Simulation summary

DFT (r2SCAN) run on Ca2CrO6W (C2/m) finished: largest atom-resolved magnetic moment = 2.18 Bohr magnetons, saturation magnetisation μ_0M_s = 0.21 T, magnitude of the spin polarization at the Fermi level = 100 %, lowest energy among non-FM spin configurations, referenced to FM = 67 meV per magnetic atom
r2SCAN+U run on I11K2Mo2Tl3 (C2/m) finished: magnetic moment per atom = 0.0 μ_B/atom